Computed values

| Formula | Space group | Theory | Density of states within about 0.2 eV of the Fermi level [states/eV per atom] | Mean Fermi velocity [10⁵ m/s] |
|---|---|---|---|---|
| HgPd3 | I4/mmm | DFT-PBEsol | 0.857 | 3.211 |